Calculated properties

[HSE] 4H-SiC in P63mc, P on Si's site next to interstitial C, in its lowest form at each charge (remark: not checked against measurements): formation enthalpy change ΔHf of the defect (q = -1, EF = E_VBM) at -1.5% hydrostatic volumetric strain = 222 meV, formation enthalpy change ΔHf of the defect (q = -1, EF = E_VBM) at +1.5% hydrostatic volumetric strain = -218 meV, change in defect formation energy at -2% biaxial strain in the (001) plane for charge state -1, with the Fermi level at the VBM = 639 meV, change in defect formation energy at +2% biaxial strain in the (001) plane for charge state -1, with the Fermi level at the VBM = -851 meV, formation enthalpy change of the defect in charge state -1 with uniaxial loading along [100] to -1% strain, preferred orientation, Fermi energy at the valence-band edge = -122 meV, formation enthalpy change of the defect in charge state -1 with uniaxial loading along [100] to +1% strain, preferred orientation, Fermi energy at the valence-band edge = -287 meV
[HSE] alpha-aluminium oxide in R-3c, No. 167, nitrogen–zirconium defect pair (N_O–Zr_Al), in its lowest form at each charge (remark: the supercell may bias an open shell's anisotropy; not checked against measurements): formation enthalpy change ΔHf of the defect (q = +1, EF = E_VBM) at -1.5% hydrostatic volumetric strain = 304 meV, formation enthalpy change ΔHf of the defect (q = +1, EF = E_VBM) at +1.5% hydrostatic volumetric strain = -295 meV, change in defect formation energy at -2% biaxial strain in the (001) plane for charge state +1, with the Fermi level at the VBM = 779 meV, change in defect formation energy at +2% biaxial strain in the (001) plane for charge state +1, with the Fermi level at the VBM = -531 meV, formation enthalpy change of the defect in charge state +1 with uniaxial loading along [100] to -1% strain, preferred orientation, Fermi energy at the valence-band edge = 123 meV, formation enthalpy change of the defect in charge state +1 with uniaxial loading along [100] to +1% strain, preferred orientation, Fermi energy at the valence-band edge = -113 meV
[HSE] monoclinic HfO2 in P21/c, In on Hf's site next to Ti on Hf's site, in its lowest form at each charge (remark: the pair may not be bound; the supercell may bias an open shell's anisotropy; not checked against measurements): formation enthalpy change ΔHf of the defect (q = -2, EF = E_VBM) at -1.5% hydrostatic volumetric strain = 70 meV, formation enthalpy change ΔHf of the defect (q = -2, EF = E_VBM) at +1.5% hydrostatic volumetric strain = -42 meV, change in defect formation energy at -2% biaxial strain in the (001) plane for charge state -2, with the Fermi level at the VBM = 165 meV, change in defect formation energy at +2% biaxial strain in the (001) plane for charge state -2, with the Fermi level at the VBM = -127 meV, formation energy change ΔE_form at the VBM for defect charge -2 (uniaxial stress ∥ [100], -1% strain) = 84 meV, formation energy change ΔE_form at the VBM for defect charge -2 (uniaxial stress ∥ [100], +1% strain) = -83 meV
[HSE] ordered Hf0.5Zr0.5O2 in Pc, No. 7, carbon–yttrium defect pair (C_O–Y_Zr), an ordered alloy, in its lowest form at each charge (remark: the supercell may bias an open shell's anisotropy; not checked against measurements): formation enthalpy change ΔHf of the defect (q = +2, EF = E_VBM) at -1.5% hydrostatic volumetric strain = 247 meV, formation enthalpy change ΔHf of the defect (q = +2, EF = E_VBM) at +1.5% hydrostatic volumetric strain = -262 meV, change in defect formation energy at -2% biaxial strain in the (001) plane for charge state +2, with the Fermi level at the VBM = 402 meV, change in defect formation energy at +2% biaxial strain in the (001) plane for charge state +2, with the Fermi level at the VBM = -478 meV, formation energy change ΔE_form at the VBM for defect charge +2 (uniaxial stress ∥ [100], -1% strain) = 64 meV, formation energy change ΔE_form at the VBM for defect charge +2 (uniaxial stress ∥ [100], +1% strain) = -72 meV